compound, space group, case, functional, remark, result, experiment
K3AlO3, No. 12, p-type transport, HSE06 + spin-orbit coupling, "The holes are so heavy that they may hop rather than move in bands, which the calculation assumes", Seebeck coefficient at 900 K (doping 1e+18 per cm³) 870 μV/K; Seebeck coefficient at 900 K (doping 1e+19 per cm³) 671 μV/K; Seebeck coefficient at 900 K (doping 1e+20 per cm³) 473 μV/K; Seebeck coefficient at 900 K (doping 1e+21 per cm³) 274 μV/K, -
Fe2F5·2H2O, C2/c, -, r2SCAN+U, -, net magnetic moment 0.00 μB per atom, Fe2F5(H2O)2 (Imma): saturation moment per atom = 0.0631 μB
Bi3SbS6, No. 11, -, r2SCAN and r2SCAN+rVV10, -, static dielectric constant 68.4, -
Ga4SnS7, No. 7, -, r2SCAN, -, strongest infrared line 309 cm-1; strongest infrared line's intensity 450 km/mol; total infrared intensity 3763 km/mol; highest polar longitudinal frequency 408 cm-1, -